DFT results

formula  space group  method  bulk modulus B [GPa]
PbSi$_{11}$  P3m1, trigonal  DFT-PBEsol  83
SeSi3O8  C2  MACE-MPA-0 (machine-learned potential)  24